First-principles data

PET-OMat-S (machine-learned potential) predicts that SrRuIrGa2 in I-4m2 has an average volume per atom of 19.7 A^3/atom.